{"formula": "Y2PdAg", "sg": "P4/mmm", "case": "-2% biaxial strain in the (110) plane", "xc": "PET-OMat-S (machine-learned potential)", "energy relative to the unstrained structure [meV atom⁻¹]": 6.955, "mean biaxial stress (tension positive) [GPa]": -2.481}
{"formula": "vacancy-ordered double perovskite Cs2RuBr6", "xc": "LDA", "total magnetic moment per atom [μB/atom]": 0.22}
{"formula": "Cs2SrSn2Se3S", "sg": "Cm", "xc": "SCAN", "remark": "doubtful: it includes the strain energy of another functional's geometry", "formation enthalpy [eV/atom]": -1.23}
{"formula": "SnSe2", "sg": "C222_1", "expt.": "SnSe2 (CdI2 type (C6), P-3m1): smallest direct gap 1.62 eV (direct transition, optical absorption)", "xc": "PBEsol", "calculated direct band gap [eV]": 0.767}